formula & space group & case & method & remark & result \\
\hline
bismuth telluride & R$\bar{3}$m & 2D sheet, 1L & PET-MAD-S 1.6+D3(BJ) (machine-learned potential) & - & cleavage energy 0.33 J m-2 \\
Pt2Si3 & P63/mmc & (0001) surface, 6.0 Å film & PET-OMat-S (machine-learned potential) & - & E$_{surf}$ 1.02 J m-2 \\
Mg$_{4}$SnSiGe$_{2}$O$_{12}$ & P1 & - & GGA-PBEsol & - & mean separation ⟨d⟩ between silicon and its 6 closest neighbors 1.879 Å \\
YTh$_{3}$P$_{8}$ & Pm & As incorporated on the P sublattice (AsP) (site 7 of 8), 1 in every 16 substituted & GGA-PBEsol & - & density of states within about 0.4 eV of the Fermi energy 0.388 states/eV per atom \\
Ge2Sc2Te5 & P-3m1 & neutral Ge-on-Te antisite (next to 3 Sc), 36-atom cell, from the pure elements & DFT-LDA & doubtful: it includes the strain energy of another functional's geometry & defect formation energy 3.20 eV \\
epsilon-tantalum nitride & P$\bar{6}$2m & - & PW91 & - & density of states within about 0.2 eV of the Fermi energy 0.099 states/eV per atom \\
C$_{7}$Si & P3m1 & (11$\bar{2}$0) face, d$_{slab}$ = 6.6 Å & HSE & doubtful: the gap is so narrow that the bands may be crossed or inverted & calculated direct gap E$_{g}$,dir 0.407 eV \\
Sc5InN6 & C2/m & - & PET-MAD-S 1.6 (machine-learned potential) & - & frequency of the lowest Γ-point optical mode (negative values denote imaginary frequencies) 135.8 cm⁻¹ \\